First-principles data

Q: What does r2SCAN give for La2Ce3PuN6 (C2/m, No. 12)?
A: The volume is 17 Å³/atom.